First-principles data

Formula; Symmetry; Method; Average nearest-neighbor distance at the 2-coordinate Ag site [angstrom]
Cs4AuAgAs2; C2/m; r²SCAN; 2.536